According to HSE06 on r2SCAN geometries, an H atom (neighbours Ga at 1.61 Å (which has 4 O), Ga at 1.75 Å (4 O); nearest O at 2.38 and 2.44 Å) at an O vacancy holding one H (charge 0; as H on metal; the missing O was bonded to 3 Ga; nearest metals Ga at 1.6 Å, Ga at 1.9 Å, Ga at 2.3 Å, Ga at 3.4 Å and Ga at 3.6 Å) in a-In-Ga-O (cation ratio In:Ga = 1:5) (remark: a learned potential made the glass; this form is never the stable one in HSE06) has a net s spin on the atom (in its PAW sphere) of 0.002 electrons. At the HSE06 on r2SCAN geometries level, an In atom (neighbours O at 2.08, 2.09, 2.17, 2.18 and 2.23 Å; nearest metal Ga at 2.96 Å; 4.73 Å from the defect) at an O vacancy holding one H (charge 0; as H on metal; the missing O was bonded to 3 In and 1 Ga; nearest metals In at 1.9 Å, Zn at 2.1 Å, In at 2.3 Å, Ga at 3.0 Å and Ga at 3.5 Å) in reduced-density amorphous InGaZnO4 (ρ = 5.53 g cm⁻³) (remark: a learned potential made the glass; this form is never the stable one in HSE06) shows a net s spin on the atom (in its PAW sphere) of 0.004 electrons, a net p spin on the atom (in its PAW sphere) of 0.001 electrons and a net d spin on the atom (in its PAW sphere) of 0.000 electrons. At the r²SCAN level, an O atom (neighbours Ga at 1.85 Å (which has 4 O), Zn at 2.00 Å (5 O), In at 2.24 Å (5 O); 2.35 Å from the defect) at an O vacancy holding one H (charge 0; as H on metal; the missing O was bonded to 3 In and 1 Ga; nearest metals In at 1.8 Å, In at 1.9 Å, In at 2.5 Å, In at 3.3 Å and In at 3.4 Å) in amorphous In-Ga-Zn-O (In:Ga:Zn = 4:1:1) (remark: a learned potential made the glass; it may ionize in a larger cell; this form is never the stable one in HSE06) shows a net s spin on the atom (in its PAW sphere) of 0.007 electrons and a net p spin on the atom (in its PAW sphere) of 0.060 electrons. According to LAK on r2SCAN geometries, an H atom (neighbours In at 2.25 Å (which has 4 O); nearest O at 2.32 and 2.63 Å) with the most spin in its sphere at interstitial H (charge 0; as H on metal; nearest metals In at 2.2 Å, Ga at 2.7 Å, Ga at 2.9 Å, Zn at 3.0 Å and Zn at 3.0 Å) in amorphous In-Ga-Zn-O (In:Ga:Zn = 1:3:2) (remark: a learned potential made the glass; this form is never the stable one in HSE06) has a net s spin on the atom (in its PAW sphere) of 0.324 electrons. According to r²SCAN, an O atom (neighbours Ga at 1.85 Å (which has 4 O), Ga at 1.85 Å (3 O), Zn at 2.04 Å (4 O); 2.52 Å from the defect) at an O vacancy (charge +1; the missing O was bonded to 2 Ga and 2 Zn; nearest metals Ga at 1.7 Å, Zn at 2.0 Å, Ga at 2.5 Å, Zn at 2.7 Å and Zn at 2.9 Å) in a-Ga-Zn-O (cation ratio Ga:Zn = 1:1) (remark: a learned potential made the glass; this form is never the stable one in HSE06) has a net s spin on the atom (in its PAW sphere) of 0.009 electrons and a net p spin on the atom (in its PAW sphere) of 0.057 electrons. According to HSE06 on r2SCAN geometries, an In atom (neighbours O at 2.09, 2.12, 2.18, 2.19 and 2.26 Å; nearest metal Ga at 3.09 Å; 4.0 Å from the defect) at an O vacancy (charge +1; the missing O was bonded to 1 In, 2 Ga and 1 Zn; nearest metals Ga at 1.8 Å, Ga at 2.3 Å, In at 2.3 Å, Zn at 2.8 Å and Ga at 3.4 Å) in amorphous In-Ga-Zn oxide (In:Ga:Zn = 2:3:1) (remark: a learned potential made the glass; this form is never the stable one in HSE06) has a net s spin on the atom (in its PAW sphere) of 0.002 electrons, a net p spin on the atom (in its PAW sphere) of 0.000 electrons and a net d spin on the atom (in its PAW sphere) of 0.000 electrons. At the LAK on r2SCAN geometries level, a Zn atom (neighbours O at 1.91, 1.95 and 2.02 Å; nearest metal Zn at 2.66 Å; 2.32 Å from the defect) at an O vacancy (charge +1; the missing O was bonded to 1 In and 3 Zn; nearest metals Zn at 1.3 Å, Zn at 1.7 Å, Zn at 2.3 Å, In at 2.6 Å and Zn at 3.3 Å) in a-In-Zn-O (cation ratio In:Zn = 1:5) (remark: a learned potential made the glass; it may ionize in a larger cell; this form is never the stable one in HSE06) shows a net s spin on the atom (in its PAW sphere) of 0.001 electrons, a net p spin on the atom (in its PAW sphere) of 0.000 electrons and a net d spin on the atom (in its PAW sphere) of 0.006 electrons. According to HSE06 on r2SCAN geometries, a Ga atom (neighbours O at 1.81, 1.87, 1.91 and 1.94 Å; nearest metal Ga at 3.11 Å; 2.3 Å from the defect) at interstitial H (charge 0; as H on metal; nearest metals Ga at 2.0 Å, Ga at 2.1 Å, Ga at 2.3 Å, Ga at 2.5 Å and Ga at 3.0 Å) in amorphous Ga-Zn oxide (Ga:Zn = 5:1) (remark: a learned potential made the glass; this form is never the stable one in HSE06) has a net s spin on the atom (in its PAW sphere) of -0.004 electrons, a net p spin on the atom (in its PAW sphere) of -0.006 electrons and a net d spin on the atom (in its PAW sphere) of 0.001 electrons. According to HSE06 on r2SCAN geometries, an In atom (neighbours O at 2.14, 2.14, 2.14, 2.16, 2.21 and 2.28 Å; nearest metal Zn at 3.03 Å; 5.08 Å from the defect) at an O vacancy (charge +1; the missing O was bonded to 1 In and 2 Ga; nearest metals Ga at 1.8 Å, In at 2.3 Å, Ga at 3.0 Å, Zn at 3.1 Å and Ga at 3.4 Å) in amorphous In-Ga-Zn oxide (In:Ga:Zn = 1:1:2) (remark: a learned potential made the glass; it may ionize in a larger cell; this form is never the stable one in HSE06) has a net s spin on the atom (in its PAW sphere) of 0.004 electrons, a net p spin on the atom (in its PAW sphere) of 0.001 electrons and a net d spin on the atom (in its PAW sphere) of 0.000 electrons. At the r²SCAN level, a Ga atom (neighbours O at 1.84, 1.86 and 1.89 Å; H at 1.81 Å; nearest metal Ga at 2.73 Å; 1.75 Å from the defect) at an O vacancy holding one H (charge 0; as H on metal; the missing O was bonded to 3 Ga; nearest metals Ga at 1.7 Å, Ga at 1.8 Å, Ga at 1.9 Å, Ga at 3.3 Å and Ga at 3.3 Å) in non-crystalline Ga2O3 (remark: a learned potential made the glass; this form is never the stable one in HSE06) shows a net s spin on the atom (in its PAW sphere) of 0.017 electrons, a net p spin on the atom (in its PAW sphere) of 0.020 electrons and a net d spin on the atom (in its PAW sphere) of 0.013 electrons. According to HSE06 on r2SCAN geometries, an H atom (neighbours Zn at 2.16 Å (which has 5 O); nearest O at 2.24 and 2.46 Å) with the most spin in its sphere at interstitial H (charge 0; as H on metal; nearest metals Zn at 2.2 Å, In at 2.5 Å, In at 2.6 Å, In at 2.9 Å and Zn at 3.0 Å) in a-In-Zn-O (cation ratio In:Zn = 1:2) (remark: a learned potential made the glass; the structure isn't a minimum in HSE06; this form is never the stable one in HSE06) has a net s spin on the atom (in its PAW sphere) of 0.319 electrons. According to r²SCAN, a Zn atom (neighbours O at 1.90, 1.92 and 2.01 Å; nearest metal Ga at 2.83 Å; 2.14 Å from the defect) at an O vacancy (charge +1; the missing O was bonded to 1 Ga and 3 Zn; nearest metals Ga at 1.8 Å, Zn at 1.9 Å, Zn at 2.1 Å, Zn at 2.6 Å and Zn at 3.3 Å) in amorphous In-Ga-Zn-O (In:Ga:Zn = 1:3:6) (remark: a learned potential made the glass; this form is never the stable one in HSE06) has a net s spin on the atom (in its PAW sphere) of 0.006 electrons, a net p spin on the atom (in its PAW sphere) of 0.018 electrons and a net d spin on the atom (in its PAW sphere) of 0.015 electrons.